Simulation summary

Task: estimate the r2SCAN+SOC result for Ga substituting for Al (Ga_Al) in ScNiAl [P31m] (1 in 9) (remark: doubtful: this method may have relaxed the cell to another structure than the given one).
Answer: substitutional energy -0.16 eV

Task: estimate the PBEsol+D3(BJ) result for a neutral Sr vacancy defect (Vac_Sr) in SrCaGa4 [F-43m] (48-atom cell) (remark: doubtful).
Answer: density of states N(E) averaged over approximately E_F ± 0.4 eV 0.550 states/eV per atom

Task: estimate the r2SCAN+rVV10 result for a neutral Sr-on-Si antisite (Sr_Si) in SrSiO3 [Pm-3m] (40-atom cell, from the pure elements).
Answer: energy of formation 8.63 eV

Task: estimate the DFT-PBEsol result for a neutral native Te interstitial (Te_i) in BeZnTe2 [P3m1] (36-atom cell, from the pure elements).
Answer: energy of formation 2.59 eV

Task: estimate the PBEsol+DMFT result for TiCoAs [Pnma].
Answer: largest lasting magnetic moment of any d shell in the paramagnetic regime 0.069 Bohr magnetons, instantaneous d-shell moment (maximum over sites) 1.625 Bohr magnetons and quasiparticle mass renormalisation 1.303

Q: What does DFT-HSE06 give for a neutral Ga-on-In antisite (next to 2 P and 2 Sb) in In2Ga3P2Sb3 [Cm] (30-atom cell, from the pure elements) (remark: doubtful: it includes the strain energy of another functional's geometry)?
A: The energy of formation is -0.04 eV.

Task: estimate the DFT-HSE06 result for the Cd2ZnSeTe2(100) surface [Cmc2_1] (13.2 Å film).
Answer: theoretical E_g 2.22 eV

Q: What does vdW-DF-cx give for Sn substituting for Pd in SrZrPdTe3 [P21/m] (1 in 4) (remark: doubtful: it includes the strain energy of another functional's geometry)?
A: The substitutional energy is 1.09 eV.

Task: estimate the r2SCAN+rVV10 result for the ZrNb2Mo2(001) surface [Cmcm] (7.0 Å film).
Answer: density of states N(E) averaged over approximately E_F ± 0.2 eV 1.139 states/eV per atom

Q: What does r2SCAN+rVV10 give for Hf substituting for Ta (site 2 of 2) in 6R-TaSe2 [R3m] (12.5% Hf)?
A: The unit-cell edge length a is 3.496 angstrom, the cell length c is 38.09 angstrom, the mean dopant–neighbour distance over the 6 closest atoms is 2.651 angstrom and the ΔV/V (per-atom volumes) is 1.902 %.

Q: What does DFT-PBEsol give for Fe substituting for Mn (Fe_Mn) in MnCo2 [Fd-3m] (1 in 8)?
A: The unit-cell edge length a is 6.521 angstrom, the mean dopant–neighbour distance over the 16 closest atoms is 2.726 angstrom and the ΔV/V (per-atom volumes) is -0.567 %.

Q: What does DFT-HSE06 give for a neutral Te vacancy defect (Vac_Te) (next to 1 Ag, 2 Ge and 3 La) in LaAgGeTe3 [P2_1/m] (24-atom cell, from the pure elements) (remark: doubtful: it includes the strain energy of another functional's geometry)?
A: The energy of formation is 2.48 eV.

Q: What does HSEsol give for the RuRhPtAl3(010) surface [Amm2] (6.2 Å film)?
A: The theoretical E_g is 0.00 eV.

Q: What does DFT-r2SCAN give for Cu3AgHf2P4 [Cm]?
A: The avg. distance from Cu to its 4 NNs is 2.373 angstrom and the avg. distance from Ag to its 4 NNs is 2.451 angstrom.

Task: estimate the DFT (LDA) result for FeC6Sn2N6 [P-3].
Answer: harmonic average of the effective mass of holes over crystal directions 3.234 m_0

Task: estimate the WC result for Ga substituting for Si (Ga_Si) (site 3 of 5) in Ge2Si5C [P3m1] (20% Ga).
Answer: density of states N(E) averaged over approximately E_F ± 0.4 eV 0.163 states/eV per atom

Task: estimate the DFT-HSE06 result for Sn substituting for B (Sn_B) in CuBC4N4 [P-43m] (1 in 4).
Answer: theoretical max. energy gap near E_F 3.674 eV, theoretical gap between the highest occupied and lowest unoccupied levels 0.232 eV, total spin magnetic moment of the cell 1 Bohr magnetons and highest spin moment of any atom 0.139 Bohr magnetons

Task: estimate the DFT-r2SCAN result for the Sr3AsSb(100) surface [Pmmn] (4.7 Å film).
Answer: E_vac − E_VBM 2.87 eV

Q: What does HSE06+D3(BJ) give for Au2BrI [P42cm] (remark: doubtful: it includes the strain energy of another functional's geometry)?
A: The ΔE_f is -0.20 eV per atom.

Q: What does DFT-HSE06 give for the TiTa2NbC4(100) surface [I-4m2] (6.6 Å film) (remark: doubtful: it includes the strain energy of another functional's geometry)?
A: The surface energy per unit area is 1.66 J m-2.

Task: estimate the DFT-PBEsol result for a neutral Ba vacancy defect (Vac_Ba) in BaMg2Ag4 [I4/mmm] (28-atom cell, from the pure elements).
Answer: energy of formation 2.75 eV

Task: estimate the DFT-PBEsol result for the (10-10) surface of Ta6Nb [R-3] (10.6 Å film).
Answer: surface energy per unit area 2.72 J m-2

Task: estimate the DFT-r2SCAN result for La substituting for Sr (La_Sr) (14-fold site) in Sr5Al6 [P-6m2] (1 in 20).
Answer: unit-cell edge length a 5.837 angstrom, cell length c 10.75 angstrom, mean dopant–neighbour distance over the 14 closest atoms 3.461 angstrom and ΔV/V (per-atom volumes) -0.611 %

Task: estimate the rev-vdW-DF2 result for Ag substituting for Sn in SnTiNb2S8 [C2] (1 in 4) (remark: doubtful: it includes the strain energy of another functional's geometry).
Answer: substitutional energy 0.58 eV

Q: What does HISS give for the Y2LuScO6(010) surface [P2_1/c] (10.9 Å film)?
A: The theoretical E_g is 5.36 eV.

Task: estimate the MS2 result for Zn substituting for In in InBiO4 [P2/c] (1 in 4) (remark: doubtful: the run may have ended in a false, metastable or unconverged electronic or spin state).
Answer: total spin magnetic moment of the cell 0.181 Bohr magnetons and highest spin moment of any atom 0.039 Bohr magnetons

Task: estimate the DFT-HSE06 result for Co2Ni7PtPd2 [I4mm].
Answer: theoretical E_g 0.00 eV

Task: estimate the DFT-HSE06 result for a neutral interstitial N atom (N_i) in Ca2MnPt4Ga3 [P-4m2] (30-atom cell) (remark: doubtful: the result may have an error that comes from the set-up or the analysis).
Answer: highest spin moment of any atom 4.291 Bohr magnetons

Task: estimate the HSE12s result for Ag5ZnAs [P4/mmm].
Answer: average volume per atom 18.9 A^3/atom

Task: estimate the DFT-r2SCAN result for a neutral Mn vacancy in Mg2MnRh3 [P4/mmm] (24-atom cell).
Answer: density of states N(E) averaged over approximately E_F ± 0.4 eV 0.716 states/eV per atom, spin polarization P close to the Fermi level 8.73 %, total spin magnetic moment of the cell 3.639 Bohr magnetons and highest spin moment of any atom 3.958 Bohr magnetons

Task: estimate the DFT-r2SCAN result for Ga6Al15SiP20 [Cm].
Answer: unit-cell edge length a 6.707 angstrom, cell length b 11.62 angstrom and cell length c 22.33 angstrom

Task: estimate the DFT-HSE06 result for CaMgYZn [P4mm].
Answer: density of states N(E) averaged over approximately E_F ± 0.2 eV 0.629 states/eV per atom and Fermi velocity averaged over the Fermi surface 3.932 10⁵ m/s